[HSE06-D3(BJ)//r2SCAN+rVV10 with a ωB97M-V cluster correction] α-cristobalite SiO2(101) with 4.9 single silanols per nm², reaction O-AlMe2* + OH → O-AlMe(OH)* + Me (ligand's substitution by a radical; following O-H* + AlMe3 → O-AlMe2* + CH4; the grafted Al is bonded to one O and one OH of the surface), 1.63 nm² cell (remark: not checked against measurements; an electron probably moves on adsorption; the surface has already gained unpaired spins): activation barrier (from the adsorbed state) = 0.07 eV
[RPBE//r2SCAN+rVV10] Si(111), with one H on each top Si atom, etch step (*Si)3SiH + HF(g) + H2O(g) → (*Si)3SiF + H2(g) + H2O(g) (HF replacing H, with H2O as the proton's relay), 1.15 nm² cell (remark: r2SCAN+rVV10 missed its lab check on barriers): activation barrier (from the adsorbed state) = 1.43 eV, transition-state energy (relative to the separated reactants) = 1.23 eV, reverse barrier (from the adsorbed products) = 2.12 eV